{"formula": "TaNi6Tl intermetallic", "sg": "P4/mmm", "xc": "MACE-MPA-0 (machine-learned potential)", "single-crystal elastic constant C44 [GPa]": 91.09, "Poisson's ratio (Hill)": 0.292, "polycrystalline longitudinal sound velocity [km s⁻¹]": 4.874, "aggregate shear-wave velocity V_S [km s⁻¹]": 2.643, "Debye characteristic temperature from elastic data [K]": 373.2}
{"formula": "In2Al3As4Bi", "sg": "R3m", "xc": "DFT-PBEsol", "single-crystal elastic constant C44 [GPa]": 24.68, "Poisson's ratio (Hill)": 0.293, "polycrystalline longitudinal sound velocity [km s⁻¹]": 4.298, "aggregate shear-wave velocity V_S [km s⁻¹]": 2.325, "Debye characteristic temperature from elastic data [K]": 258.7}
{"formula": "indium gallium aluminum antimonide (In2Ga2AlSb5)", "sg": "R3m", "xc": "PET-OMat-S (machine-learned potential)", "single-crystal elastic constant C44 [GPa]": 19.90, "Poisson's ratio (Hill)": 0.275, "Vickers hardness (empirical model) [GPa]": 3.312, "polycrystalline longitudinal sound velocity [km s⁻¹]": 3.723, "aggregate shear-wave velocity V_S [km s⁻¹]": 2.072, "Debye characteristic temperature from elastic data [K]": 214.9}
{"formula": "Ti2NbAu intermetallic", "sg": "Fm-3m", "xc": "DFT-PBEsol", "single-crystal elastic constant C44 [GPa]": 64.36, "direction-averaged ω_p [eV]": 3.138, "direction-averaged ρλ [10⁻¹⁶ Ω m²]": 18.59, "Poisson's ratio (Hill)": 0.321, "polycrystalline longitudinal sound velocity [km s⁻¹]": 5.052, "aggregate shear-wave velocity V_S [km s⁻¹]": 2.592}
{"formula": "yttrium nickel gold carbide (Y2NiAuC)", "sg": "P4/mmm", "xc": "MACE-MPA-0 (machine-learned potential)", "single-crystal elastic constant C44 [GPa]": 32.28, "Poisson's ratio (Hill)": 0.308, "polycrystalline longitudinal sound velocity [km s⁻¹]": 4.566, "aggregate shear-wave velocity V_S [km s⁻¹]": 2.405, "Debye characteristic temperature from elastic data [K]": 302.6}
{"formula": "Al4BP5", "sg": "R3m", "xc": "SevenNet-0 (machine-learned potential)", "single-crystal elastic constant C44 [GPa]": 32.12, "Poisson's ratio (Hill)": 0.323, "Vickers hardness (empirical model) [GPa]": 5.382, "polycrystalline longitudinal sound velocity [km s⁻¹]": 7.530, "aggregate shear-wave velocity V_S [km s⁻¹]": 3.854, "Debye characteristic temperature from elastic data [K]": 482.2}
{"formula": "Na2KPS4", "sg": "I-42m", "xc": "PET-OMat-S (machine-learned potential)", "single-crystal elastic constant C44 [GPa]": 12.15, "Poisson's ratio (Hill)": 0.331, "polycrystalline longitudinal sound velocity [km s⁻¹]": 4.195, "aggregate shear-wave velocity V_S [km s⁻¹]": 2.110, "Debye characteristic temperature from elastic data [K]": 238.5}
{"formula": "CoPt8 intermetallic", "sg": "I4/mmm", "xc": "EAM (force field)", "single-crystal elastic constant C44 [GPa]": 92.54, "Poisson's ratio (Hill)": 0.382, "polycrystalline longitudinal sound velocity [km s⁻¹]": 4.337, "aggregate shear-wave velocity V_S [km s⁻¹]": 1.894, "Debye characteristic temperature from elastic data [K]": 260.8}
{"formula": "NbVW2 intermetallic", "sg": "Fm-3m", "xc": "DFT-r2SCAN", "single-crystal elastic constant C44 [GPa]": 45.23, "Poisson's ratio (Hill)": 0.384, "polycrystalline longitudinal sound velocity [km s⁻¹]": 4.950, "aggregate shear-wave velocity V_S [km s⁻¹]": 2.145, "Debye characteristic temperature from elastic data [K]": 288.3}
{"formula": "tin silicide (Sn9Si)", "sg": "I-4", "xc": "MACE-MPA-0 (machine-learned potential)", "single-crystal elastic constant C44 [GPa]": 14.10, "max. Γ phonon freq. (computed cell) [cm⁻¹]": 267.8, "Poisson's ratio (Hill)": 0.358, "Vickers hardness (empirical model) [GPa]": 1.789, "polycrystalline longitudinal sound velocity [km s⁻¹]": 3.145, "aggregate shear-wave velocity V_S [km s⁻¹]": 1.480}
{"formula": "magnesium tin nitride (MgSnN2)", "sg": "P3m1", "xc": "DFT (LDA)", "single-crystal elastic constant C44 [GPa]": 50.16, "Poisson's ratio (Hill)": 0.301, "polycrystalline longitudinal sound velocity [km s⁻¹]": 6.373, "aggregate shear-wave velocity V_S [km s⁻¹]": 3.397, "Debye characteristic temperature from elastic data [K]": 472.8}
{"formula": "NaGeSb", "sg": "P3m1", "xc": "MACE-MPA-0 (machine-learned potential)", "single-crystal elastic constant C44 [GPa]": 9.66, "Poisson's ratio (Hill)": 0.326, "polycrystalline longitudinal sound velocity [km s⁻¹]": 3.217, "aggregate shear-wave velocity V_S [km s⁻¹]": 1.635, "Debye characteristic temperature from elastic data [K]": 180.9}